With LAK ΔSCF on r2SCAN geometries, we obtain for a Ti atom (bonded to 1 H at 1.77 Å and 6 N at 2.11 to 2.17 Å; bonded to the added H; 2.1 Å into the electrode from the electrode's outer plane) at interstitial H (3.2 Å into the electrode from the electrode's outer plane) in a stack of TiN(001)/a-HfO2/TiN(001) stack (remark: atoms' shifts narrowly missed their lab check; one small model of the interface; the stack has a lower, rebuilt form) a core-level Ti 2p binding-energy shift (relative to the same atom without the defect) of -0.05 eV.

Calculations on Cl replacing C next to Ti replacing Si in 4H-SiC in P63mc (4H polytype, charge +3, on the C site with 4 Si at 1.89 Å and the Si site with 4 C at 1.88 to 1.89 Å, atom: Ti with 4 C at 1.96 to 2.18 Å, 1 Cl at 2.53 Å and 3 Si at 2.59 Å, part of the defect) with PBEsol ΔSCF on r2SCAN geometries (remark: such values missed their lab check, which had only other elements) yield a core-level Ti 2p binding-energy shift (relative to Ti on Si's site at charge 0) of 0.98 eV.

With HSE06 ΔSCF on r2SCAN geometries, we obtain for C on Si's site next to Ti on Si's site in beta-Si3N4 in P63/m (charge -2, atom: Ti with 4 N at 1.91 to 2.03 Å and 1 C at 2.19 Å, part of the defect) (remark: such values missed their lab check, which had only other elements; the ground state's spin is unsure) a core-level Ti 2p binding-energy shift (relative to Ti on Si's site at charge 0) of -2.25 eV.

Calculations on Ti replacing Ga next to a vacant Ga site in beta-Ga2O3 in C2/m (charge -2, on the Ga site with 4 O at 1.84 to 1.87 Å, atom: Ti with 6 O at 1.92 to 1.99 Å, part of the defect) with r2SCAN ΔSCF (remark: such values missed their lab check, which had only other elements) yield a core-level Ti 2p binding-energy shift (relative to Ti on Ga's site at charge +1) of -1.67 eV, an initial-state part of the Ti 2p shift (relative to Ti on Ga's site at charge +1) of -1.79 eV and a final-state (screening) part of the Ti 2p shift (relative to Ti on Ga's site at charge +1) of 0.12 eV.